Simulation summary

Ba2SrCaS4 in P2/m by PET-MAD-S 1.6+D3(BJ) (machine-learned potential) -> polycrystalline shear modulus in the Voigt-Reuss-Hill approximation 32.76 GPa, E_VRH 81.24 GPa, ν_H 0.240, longitudinal sound velocity v_l (polycrystalline) 4.991 km/s, polycrystalline shear wave velocity 2.919 km/s, elastic Debye temperature θ_D 315.0 K
RbScSnBr6 in P312 by PBEsol -> polycrystalline shear modulus in the Voigt-Reuss-Hill approximation 3.73 GPa, E_VRH 10.11 GPa, elastic stiffness constant C11 24.21 GPa, elastic stiffness constant C12 17.19 GPa, elastic stiffness constant C13 8.83 GPa
Pd3PtAs8 in R-3 by PET-OMAD-S (machine-learned potential) -> polycrystalline shear modulus in the Voigt-Reuss-Hill approximation 61.12 GPa, E_VRH 157.5 GPa, maximum zone-centre phonon frequency ω_max of the modelled cell 264.6 cm-1, mixing energy relative to PtAs2 and PdAs2 in the Pa-3 structure -1.303 meV atom⁻¹, ν_H 0.288, longitudinal sound velocity v_l (polycrystalline) 4.891 km/s
Ti2PtAl3 in Cmmm by PET-OMat-S (machine-learned potential) -> polycrystalline shear modulus in the Voigt-Reuss-Hill approximation 69.06 GPa, E_VRH 175.6 GPa, ν_H 0.272, longitudinal sound velocity v_l (polycrystalline) 5.771 km/s, polycrystalline shear wave velocity 3.232 km/s, elastic Debye temperature θ_D 429.0 K
MgCu4Te2Se3 in P1 by PET-OMat-S (machine-learned potential) -> polycrystalline shear modulus in the Voigt-Reuss-Hill approximation 6.03 GPa, E_VRH 17.45 GPa, ν_H 0.448, longitudinal sound velocity v_l (polycrystalline) 3.454 km/s, polycrystalline shear wave velocity 1.059 km/s, elastic Debye temperature θ_D 124.8 K
NiPdAu2In8 in I4/mmm by MACE-MPA-0 (machine-learned potential) -> polycrystalline shear modulus in the Voigt-Reuss-Hill approximation 22.83 GPa, E_VRH 60.93 GPa, elastic stiffness constant C11 88.12 GPa, elastic stiffness constant C12 48.43 GPa, elastic stiffness constant C13 47.76 GPa, elastic stiffness constant C33 87.58 GPa
Pb3Ge4 in R-3m by PET-OMAD-S (machine-learned potential) -> polycrystalline shear modulus in the Voigt-Reuss-Hill approximation 17.01 GPa, E_VRH 44.96 GPa, elastic stiffness constant C11 68.16 GPa, elastic stiffness constant C12 31.23 GPa, elastic stiffness constant C13 26.03 GPa, elastic stiffness constant C33 75.50 GPa
LuInF4 in C2/c by PET-MAD-S 1.6 (machine-learned potential) -> polycrystalline shear modulus in the Voigt-Reuss-Hill approximation 15.21 GPa, E_VRH 34.55 GPa, ν_H 0.136, longitudinal sound velocity v_l (polycrystalline) 2.526 km/s, polycrystalline shear wave velocity 1.640 km/s, elastic Debye temperature θ_D 204.7 K
Ag2GaInS4 in I-4 by r²SCAN -> polycrystalline shear modulus in the Voigt-Reuss-Hill approximation 17.03 GPa, E_VRH 46.89 GPa, elastic stiffness constant C11 79.29 GPa, elastic stiffness constant C12 57.07 GPa, elastic stiffness constant C13 56.47 GPa
Mo2Al in Fmmm by PET-MAD-S 1.6 (machine-learned potential) -> polycrystalline shear modulus in the Voigt-Reuss-Hill approximation 70.67 GPa, E_VRH 188.0 GPa, ν_H 0.330, longitudinal sound velocity v_l (polycrystalline) 5.933 km/s, polycrystalline shear wave velocity 2.986 km/s, elastic Debye temperature θ_D 401.7 K
Sc6YN7 in I4/mmm by PET-OMAD-S (machine-learned potential) -> polycrystalline shear modulus in the Voigt-Reuss-Hill approximation 154.8 GPa, E_VRH 367.0 GPa, elastic stiffness constant C11 403.3 GPa, elastic stiffness constant C12 89.39 GPa, elastic stiffness constant C13 88.16 GPa, elastic stiffness constant C33 409.4 GPa
Ga2In3As3Sb2 in Imm2 by PET-MAD-S 1.6 (machine-learned potential) -> polycrystalline shear modulus in the Voigt-Reuss-Hill approximation 27.06 GPa, E_VRH 69.22 GPa, ν_H 0.279, empirical Vickers hardness estimate 4.086 GPa, longitudinal sound velocity v_l (polycrystalline) 3.992 km/s, polycrystalline shear wave velocity 2.210 km/s